With DLPNO-CCSD(T)/CBS//B3LYP-D4 plus ωB97M-V/SMD solvation with no outer waters, we obtain for the aqueous half-reaction [SbF4(OH)2]⁻ + 2 H⁺ + 2 e⁻ ⇌ [SbF4(H2O)]⁻ + H2O (remark: the same calculation in ωB97M-V/SMD missed its lab check; the method's mean absolute error on like measurements is 0.29 V) an E°_red (vs. SHE) of 0.38 V.

With ωB97M-V/SMD//B3LYP-D4 with no outer waters and a literature proton hydration energy, we obtain for the aqueous half-reaction [Ru(NH3)6(H2O)]⁴⁺ + e⁻ ⇌ [Ru(NH3)6]³⁺ + H2O (remark: this method missed its lab check; the method's mean absolute error on like measurements is 0.49 V) an E°_red (vs. SHE) of 2.77 V.

With PBE0-D3(BJ)/SMD//B3LYP-D4 with 12 explicit outer waters, we obtain for the aqueous half-reaction [TiF(OH)4(H2O)]⁻ + H⁺ + e⁻ ⇌ [TiF(OH)3(H2O)2]⁻ (remark: the method's mean absolute error on like measurements is 0.19 V) an E°_red (vs. SHE) of -0.43 V.